According to GFN1-xTB (tight binding), a free-standing 2D crystal of WS2 (tungsten(IV) sulfide) (+0.5% uniaxial strain along the shortest lattice vector) has an energy relative to the unstrained cell of 0.255 meV/atom and a uniaxial stress, positive in tension of 0.547 N/m.